First-principles data

Ga dangling bond with two As and one O back-bond near the Al2O3/cation-terminated In0.5Ga0.5As(001) interface, 0.5 Å into the In0.5Ga0.5As from interface 2, the lower cation-terminated (001) face of In0.5Ga0.5As against Al2O3, total charge 0, reaction: Ga-H + H2O → Ga-OH + H2 by HISS (remark: one path at one site in one model; an end point may not be fully relaxed; the path dips below its end; the products have a lower arrangement; not checked against measurements) => product-state energy referenced to the isolated neutral passivated defect and gaseous H2O 0.12 eV
single Ru adatom on Cu(100) with 0.25 ML Pd substituted into the top layer by transition-state theory on PBEsol with r²SCAN+rVV10's prefactor (remark: not checked against measurements; the added element's arrangement is assumed) => Γ_hop per path in the easiest direction at 25 °C 0.00011 s⁻¹, Γ_hop per path in the easiest direction at 100 °C 0.24 s⁻¹, Γ_hop per path in the easiest direction at 250 °C 1500 s⁻¹, Γ_hop per path in the easiest direction at 400 °C 200000 s⁻¹